Calculated properties

monoclinic hafnium(IV) oxide, Nb<sub>Hf</sub>–Y<sub>Hf</sub> center, charge -1, spin 1/2, about C1 symmetry, nucleus: Nb with 7 O at 2.00 to 2.26 Å, part of the defect and with the most spin
functional: r2SCAN on HSE06 geometries
remark: not checked against measurements
quadrupole coupling eQVzz/h of ⁹³Nb: -109 MHz

perovskite CaTiO<sub>3</sub> with 1 Ca replaced by Cd in a supercell of 8 formula units, at zero stress, Pm phase, pseudocubic a ≤ b ≤ c
functional: r2SCAN+rVV10
remark: not checked against measurements; the perovskite cell's tilts and polarity may come from its cation order; the cell is polar, so this may be a frozen ferroelectric's response; includes local shifts around the defects
ionic polarization from formal charges: 9.7 μC/cm²

Nb adatom on a free-standing 1T-HfS<sub>2</sub> monolayer with a nearest-neighbour S divacancy across the layer, one vacancy in the top and one in the bottom face, at the transition state for crossing the sheet
functional: r2SCAN+rVV10
distance from the sheet's mid-plane: 0.17 Å
Bader charge of Nb: 0.32 e
shortest Nb-S distance: 2.51 Å
shortest Nb-Hf distance: 2.66 Å
deformation energy of the sheet: 1.61 eV

a-InGaZnO<sub>4</sub> (6.9 OH/nm²), band of the bend of OH bonded to two Zn (mixed with the twist of SiH2 bonded to two O; one mode per cell) at the reacting site after the step O-H* + O-SiH2(NHtBu)* → (O)2SiH2* + tBuNH2 (earlier: SiH2(NHtBu)2 binds at O-H and loses NHtBu as tBuNH2), supercell cross-section 1.2 nm²
functional: DFT-PBEsol
remark: not checked against measurements; one small patch, and a learned potential made the glass; the product may have lower forms; rough, from few k-points
infrared intensity (per cell, summed over both in-plane directions): 200 km/mol

reaction MoH2Cp2* → MoH2(cyclo[CCHCHCHCH])(Cp)* + H* on Mo(321) precovered with 10.8 H per nm², cell cross-section 1.67 nm^2
functional: harmonic transition-state theory on optB88-vdW//rev-vdW-DF2
remark: the same calculation in rev-vdW-DF2 missed its lab check on clean surfaces' barriers; may be too fast, as any rise to the separated fragments isn't counted
log10 of the reaction probability per collision from the gas (300 °C, if the layer doesn't block it): 0.0

ZB gallium monoarsenide, O<sub>As</sub>–V<sub>As</sub> center, total magnetization (μB): 0 for q = 0, 1 for q = -1
functional: DD-r2SCAN + one-dimensional multiphonon theory with HSE06 coupling
remark: one charge is never the lowest (negative U); the same atoms are lower as another defect; from an extrapolated curve; other routes probably dominate; such values missed their lab check badly, and real capture can be far faster
direct multiphonon capture cross-section at 300 K (hole capture at charge -1): 2.5e-22 cm²

H-covered Ge(100)-p(2×1) with all dimers doubly occupied (one H per dimer Ge), O atom (bonded to 2 Ge of the surface) of reacted RuO4 (split into GeHO3Ru (with GeH from the slab, on Ge) and O (on Ge)), adsorbed at a surface density of 0.78 × 10¹⁴ per cm²
functional: PBEsol ΔSCF on r2SCAN+rVV10 geometries
remark: not checked against measurements; other products may be lower
core-level O 1s binding-energy shift (relative to O bonded to Ru in gaseous RuO4): -4.92 eV

cubic cadmium(II) telluride, In<sub>Cd</sub>, optimal growth conditions for doping, In at 0 eV and Cd at -0.16 eV on a chemical-potential scale where the pure elements are 0
functional: r2SCAN+rVV10 with HSE06 band edges + a hydrogenic model with r2SCAN's band mass
remark: not checked against measurements
formation energy with Fermi level at valence band top (charge 0): 0.73 eV

intermediate in the aqueous cleavage of the Ge-O bond of GeH2(GeH3)-OH (a cluster model of germanium) by acid hydrolysis with H3O⁺, 3 further explicit waters, etchant at 1 mol/L, associative path; at this point: adduct
functional: B3LYP-D4/C-PCM
Ge-O distance (bond to the leaving group): 2.016 Å

BN in F-43m, interstitial H, charge +1
functional: HSE06 (partly with r2SCAN force constants) + T-matrix
remark: not checked against measurements; the defect's scattering is probably a little low; a charged defect's resonance can depend on the cell's size; from a small supercell, whose images affect the defect strongly; rough, as an atom is too loosely held to be harmonic
lowest resonant phonon-scattering frequency (sharp or broad, from the scattering phase shifts): 8.3 THz

Ru(0001)-(2×2)-O (hcp hollow, 1/4 ML), band of the umbrella of CH3 bonded to C (one mode per cell) at the reacting site after the step Pt(MeCp)Me3 → Pt(MeCp)Me2* + Me*, supercell cross-section 1.0 nm²
functional: DFT-PBEsol
remark: not checked against measurements; the product may have lower forms
infrared intensity (per cell, field normal to the surface): 1.1 km/mol

Si on As's site near the interface of Al2O3 on As-terminated In0.5Ga0.5As(001), 3.8 Å into the In0.5Ga0.5As from interface 1, the upper As-terminated (001) face of In0.5Ga0.5As against Al2O3
functional: hybrid DFT (HSE06)
remark: one site in one model; shallow levels aren't counted
stable charge across the gap of In0.5Ga0.5As: -1 e

Re_4/ML-MoTe<sub>2</sub> (ML = monolayer), minimum-energy surface-parallel geometry
functional: r2SCAN+rVV10
remark: the flat form isn't level
shortest Re-Re distance within the cluster: 2.25 Å
shortest distance to a surface Te atom: 2.54 Å
net Bader charge on the cluster: 0.35 e
net Hirshfeld spin moment on the cluster: 0.0 μB
adhesion energy against the free cluster frozen in this shape (positive if bound): 3.93 eV

a-SiOCN containing 11 at.% H (Si<sub>40</sub>O<sub>40</sub>N<sub>18</sub>C<sub>10</sub>H<sub>14</sub> cell), reaction Si-O + CH3OH → Si-OCH3 + H-O of one molecule with one Si-O bond, bare site, one Si–O bond (1.63 Å, Si–O–Si angle 156°) chosen for a low-lying TS, with 4 O around the Si to be attacked and 2 Si around the leaving O
functional: r2SCAN+rVV10
remark: the glass is a bond-switching model
Bader charge of the attacked Si: 3.26 e
Bader charge of the leaving O: -1.63 e

H solute at the Σ = 7 (111) twist boundary in face-centred cubic Cu, number of solute atoms per unit GB area = 0.86 nm⁻²
functional: DFT (r2SCAN)
remark: this method missed its lab check
segregation energy from its most stable site in bulk Cu (negative if bound) (most stable site): -0.16 eV

the reaction Pt(CH3)2(CO)2* → Pt(CH3)2(CO)* + CO* on Pt(111)
functional: r2SCAN+rVV10//rev-vdW-DF2
remark: the same calculation in rev-vdW-DF2 missed its lab check
activation barrier from the adsorbed reactant: 0.07 eV
energy of the transition state relative to the gas-phase reactant: -3.16 eV

amorphous Ga-Zn oxide (Ga:Zn = 1:1), O atom (bonded to 1 Ga and 3 Zn; 3.93 Å from the defect) at an O vacancy holding two H (charge +2; as one H on metal and a hydroxyl; the missing O was bonded to 2 Ga and 1 Zn; nearest metals Ga at 1.8 Å, Zn at 2.2 Å, Ga at 2.9 Å, Zn at 3.1 Å and Ga at 3.2 Å)
functional: HSE06 on r2SCAN geometries
remark: such values missed their lab check; a learned potential made the glass; the sign means little, as η is near 1
quadrupole coupling C_Q of ¹⁷O: 2.90 MHz

SiO<sub>2</sub>(101) (α-cristobalite, 4.9 single silanols/nm²), band of the bend of OH bonded to Si (the highest in wavenumber of 3 such; one mode per cell) at the reacting site after the step O-H* + Si(nPr)(OMe)3 → O-Si(OMe)3* + C3H8, supercell cross-section 1.6 nm²
functional: r2SCAN+rVV10
remark: such values missed their lab check in r2SCAN+rVV10; the product may have lower forms
harmonic wavenumber: 1049 cm-1

the reaction H2O* → OH* + H* on Ir(111) precovered with 1.9 (EtCp) per nm², 1.61 nm² cell
functional: RPBE//rev-vdW-DF2
remark: not checked against measurements
reaction energy (each species adsorbed separately): 0.14 eV

Si<sub>2</sub>H<sub>6</sub>_ad on the CoSi(100) facet terminated by both Co and Si and already bearing PF<sub>3</sub> at a surface density of 4.3 nm⁻², cell cross-section 1.17 nm^2
functional: rev-vdW-DF2
net Bader charge on the adsorbate: 0.11 e
work function change on adsorption: -0.15 eV
highest harmonic wavenumber of the adsorbate: 2188 cm-1

an O vacancy with added S near the interface of amorphous ZrO2 on amorphous Al2O3, 0.1 Å into the amorphous Al2O3 from interface 1
functional: TASK
remark: one site in one model; one charge is only metastable; includes a wider rearrangement of the stack; an unsure charge correction; the same calculation in HSE06 missed its lab check
transition level above valence band of amorphous ZrO2 (+3/+2): -0.26 eV

second intermediate in the aqueous cleavage of the Ge-O bond of Ge(OH)F2-OSiH3 (a cluster model of SiGe's oxide) by F⁻, 3 further explicit waters, etchant at 1 mol/L, associative path; at this point: adduct
functional: B3LYP-D4/C-PCM
Ge-O distance (bond to the leaving group): 1.791 Å

cubic diamond (carbon), Be<sub>C</sub>–O<sub>C</sub> center, charge -2, atom: C with 3 C at 1.50 to 1.51 Å and 1 Be at 1.65 Å, 1.6 Å from the defect
functional: PBEsol ΔSCF on r2SCAN geometries
remark: such values missed their lab check; one k-point can split like atoms by about 0.3 eV
core-level C 1s binding-energy shift (relative to the perfect crystal): -3.90 eV

scission of the Si-N bond of Si(NH<sub>2</sub>)F<sub>2</sub>-NHSiH<sub>3</sub> (a Si3N4 model cluster) by H<sub>2</sub>F<sub>3</sub>⁻ in aqueous solution, 3 added explicit waters, c(etchant) = 1 mol/L, along the associative path
functional: ωB97M-V/SMD//B3LYP-D4
remark: this method missed its lab check; another path, with a much lower barrier, may be taken instead; ωB97M-V's Si-N barriers are far below those from measured etch rates
gas-phase electronic part of the Gibbs energy barrier at 25 °C: -80.2 kJ/mol
continuum solvation part of the Gibbs energy barrier at 25 °C: 48.0 kJ/mol
zero-point part of the Gibbs energy barrier at 25 °C: 7.5 kJ/mol
thermal enthalpy part of the Gibbs energy barrier at 25 °C: -2.7 kJ/mol
entropic (-TΔS) part of the Gibbs energy barrier at 25 °C: 61.5 kJ/mol

Mg monomer on Hf(0001)
functional: transition-state theory on r2SCAN+rVV10 with PBEsol's prefactor
remark: this method missed its lab check on barriers; the slab's magnetism may be an artefact
rate per path of hopping in the easiest direction (25 °C): 8.3e+09 s⁻¹
rate per path of hopping in the easiest direction (100 °C): 2.7e+10 s⁻¹
rate per path of hopping in the easiest direction (250 °C): 1e+11 s⁻¹

SiH2(NHtBu)2 adsorbed on 4H-SiC(0001), with one H on each top Si atom, molecularly adsorbed at 0.64 per nm²
functional: r2SCAN+rVV10
deformation energy of the surface: 0.00 eV
deformation energy of the adsorbate: 0.01 eV
interaction energy of the deformed adsorbate and surface: -0.49 eV
nonlocal dispersion term of the adsorption energy: -0.43 eV

the reaction 2 NiCp(NO)(g) + 10 Al(CH3)2Cl(g) → Ni2Al3(s) + 2 AlCp(g) + 5 Al(CH3)Cl2(g) + 2 HCN(g) + 2 CO(g) + 5 H2(g) + 11 CH3(g)
functional: CCSD(T) with measured sublimation enthalpies and rev-vdW-DF2's formation energy of the solid
reaction enthalpy at 298 K: 18.73 eV

the reaction Al(C2H5)3* → Al(C2H5)2* + C2H5* on Al/Sc-terminated Al3Sc(111) precovered with 2.5 (Cp) per nm², 2.03 nm² cell
functional: rev-vdW-DF2
remark: this method missed its lab check on clean surfaces' barriers; any barrier to entering the layer is left out
energy of the transition state relative to the gas-phase reactant: -0.73 eV

2H-aluminium nitride, Ti<sub>Al</sub>–Zn<sub>Al</sub> center, charge -1, spin 1/2, about Cs symmetry, nucleus: Al with 4 N at 1.85 to 1.90 Å, 3.19 Å from the atom with the most spin, mean of 2 alike
functional: PBEsol on HSE06 geometries
net spin on the atom (in its Voronoi cell): 0.007 electrons

cubic zinc monosulfide, N<sub>S</sub>, total magnetization (μB): 1 for q = 0, 0 for q = -1
functional: DD-r2SCAN
mass-weighted displacement ΔQ between the charge states (0/-1): 6.93 amu^½ Å
largest displacement of an atom between the charge states (0/-1): 0.76 Å

anatase (titanium(IV) oxide), N<sub>O</sub>, total magnetization (μB): 0 for q = +7, 1 for q = +6
functional: hybrid DFT (HSE06)
remark: it has rearranged away from the named sites; the same atoms are lower as another defect; one charge is never the lowest (negative U); an unsure charge correction
transition level above valence band (+7/+6): 1.96 eV
transition level below conduction band (+7/+6): 1.72 eV

hydroxylated alpha-Al<sub>2</sub>O<sub>3</sub> (0001) carrying 15.3 × 10¹⁴ bridging OH/cm², band of the Mo-F stretch of F bonded to Mo (mixed with the Al-O stretch of OH bonded to two Al; the lower in wavenumber of 2 such; one mode per cell) at the reacting site before the step O-H* + O-MoF5* → (O)2MoF4* + HF (earlier: MoF6 binds at O-H and loses F as HF), supercell cross-section 1.4 nm²
functional: rev-vdW-DF2
mean length of the stretching bonds: 1.906 Å